r²SCAN gives a Ga atom (bonded to 4 O at 1.82 to 1.85 Å) in amorphous Ga-Zn oxide (Ga:Zn = 1:2) (defect-free, quenched sample 6) (remark: such values missed their lab check; a learned potential made the glass; the sign means little, as η is near 1) a nuclear quadrupole coupling constant C_Q of ⁷¹Ga of 10.6 MHz and a quadrupole asymmetry parameter η of 0.96.